Calculated properties

ordered W0.5Mo0.5O3, two-dimensional structure, biaxial in-plane strain ε = +2%; DFT-r2SCAN (remark: doubtful); ionization potential 8.9 eV
SbI3, two-dimensional structure, biaxial in-plane strain ε = -1.6%; DFT-r2SCAN; ionization potential 6.3 eV
MoO2, two-dimensional structure; DFT-HSE06; ionization potential 7.3 eV
CuBr, sheet, on the lattice of CuI; DFT (LDA); ionization potential 5.3 eV
TiMo3S6Se2, sheet; MS2 (remark: doubtful); ionization potential 5.9 eV
PtSSe, two-dimensional structure; HSE06@PBE (remark: doubtful); ionization potential 6.9 eV
GeSe, two-dimensional structure; DFT (LDA); ionization potential 4.4 eV
MoW2S6, two-dimensional structure, biaxial in-plane strain ε = -0.5%; DFT-PBE; ionization potential 5.8 eV
CsF, two-dimensional structure, at the lattice parameters of TlF; DFT-r2SCAN; ionization potential 4.3 eV
SnSSe, sheet; DFT-r2SCAN (remark: doubtful); ionization potential 6.2 eV
CaZnCl4, sheet; DFT-PBEsol; ionization potential 7.9 eV
ordered MoS1.5Te0.5, two-dimensional structure; DFT-PBE (remark: doubtful); ionization potential 5.0 eV
MnBi2Te4, sheet, +3% biaxial strain in its plane; DFT-PBEsol; ionization potential 4.9 eV
ZrPtSe2Te2, sheet, +3% biaxial strain in its plane; DFT-r2SCAN (remark: doubtful); ionization potential 5.3 eV
SnZrS4, two-dimensional structure; DFT-PBE; ionization potential 6.6 eV
ordered W0.75Mo0.25S2, two-dimensional structure; DFT-PBEsol; ionization potential 5.8 eV
SnHfS4, two-dimensional structure; HSEsol; ionization potential 7.3 eV
HgCl2, sheet; DFT (LDA); ionization potential 7.6 eV
TiSeTe, two-dimensional structure; DFT-PBE; ionization potential 5.4 eV
SnS2, two-dimensional structure; PBE+D3(BJ); ionization potential 6.7 eV
PbO, sheet; DFT-PBE; ionization potential 4.6 eV
ordered In0.5Ga0.5S, two-dimensional structure; MS2 (remark: doubtful); ionization potential 6.7 eV
Sb2Ge3O9, two-dimensional structure, uniaxial strain of +0.5% in the sheet plane, transverse to the shortest primitive vector; PBE0@PBE; ionization potential 7.7 eV
SnGe3Se4, sheet, -0.8% biaxial strain in its plane; HSE06@PBE (remark: doubtful); ionization potential 4.5 eV
In3BiSe2Te4, two-dimensional structure; DFT-PBE (remark: doubtful); ionization potential 5.4 eV
ordered Sn0.5Ge0.5Te, two-dimensional structure; PBE0@PBE (remark: doubtful); ionization potential 4.3 eV
ordered Hf0.5Zr0.5SSe, two-dimensional structure, biaxial in-plane strain ε = -0.75%; PBE0@PBE; ionization potential 6.6 eV
ordered MoSe0.5S1.5, two-dimensional structure, uniaxial Δa/a0 = +1.6%, with a the shortest lattice vector; HSE06@PBE; ionization potential 5.9 eV
BiSbSTe2, two-dimensional structure; DFT-PBE; ionization potential 5.2 eV
Bi2S3, two-dimensional structure; PBE0@PBE; ionization potential 7.2 eV
SnCaO2, two-dimensional structure, biaxial in-plane strain ε = +0.8%; HSE06@PBE; ionization potential 4.5 eV
GeSb2SeTe3, sheet; DFT-r2SCAN (remark: doubtful); ionization potential 4.6 eV